First-principles data

## AlBN2 in P-4m2, at 5 GPa
DFT-PBEsol results
volume: 7.9 Å³/atom

## Na2Mg2Si2O7 in P-31m
DFT-HSE06 results
theoretical smallest direct gap: 5.816 eV

## AsGaLa2Ni2 in #187
SevenNet-l3i5 (machine-learned potential) results
remark: without LO-TO splitting
highest zone-center phonon frequency: 200 cm-1

## tetragonal O3W in #130, +1.5% uniaxial strain along [110]
DFT-HSE06 results
remark: without LO-TO splitting
highest zone-center phonon frequency: 1104 cm-1

## CdMoN2 in P63/mmc
optPBE-vdW results
density of states within about 0.2 eV of the Fermi level: 0.152 states/eV per atom

## AsCs3O4 in #173
SevenNet-0 (machine-learned potential) results
remark: without LO-TO splitting
highest zone-center phonon frequency: 749 cm-1

## IrNbTa2 in #225
DFT-PBEsol results
lowest optical phonon at the zone centre (negative if imaginary): 145.6 cm⁻¹

## O2S in #19, at 8 GPa
r2SCAN+D3(BJ) results
lattice constant a: 3.739 Å
lattice constant b: 5.093 Å
lattice constant c: 7.911 Å
density: 2.824 g/cm³
mean distance to the nearest neighbour: 1.443 Å
shortest distance from O to its first shell of neighbours: 1.438 Å
experimental value: O2S (phase not stated) at ambient pressure: density = 1.928 g/cm³ (82 K)